* α-cristobalite SiO2(101) with 4.9 single silanols per nm², band of the O-H stretch of hydrogen-bonded OH bonded to La and Si (the higher in wavenumber of 2 such; one mode per cell) at the reacting site before the step La-O-H* + Hf(NMe2)4 → La-O-Hf(NMe2)3* + HNMe2 (earlier: LaCp3 binds at O-H and loses Cp as CpH, then H2O replaces the grafted group's Cp with OH, releasing CpH (twice)), 1.6 nm² cell: rev-vdW-DF2 (remark: such values missed their lab check in r2SCAN+rVV10; other bonds also changed, which the equation doesn't show) harmonic wavenumber 3120 cm-1
* aqueous [Ti(HPO4)2(OH)2(H2O)]²⁻, octahedral, singlet, ligand bound by 3 phosphoryl O, protonated at phosphoryl O ×2; ligand, in any protonation state: phosphate: B3LYP-D4/C-PCM with 12 explicit outer waters mean bond length from Ti to the ligand's phosphoryl O 2.011 Å, mean bond length from Ti to hydroxide 1.831 Å, mean bond length from Ti to water 2.338 Å, number of hydrogen bonds donated to the outer waters 3, number of hydrogen bonds accepted from the outer waters 9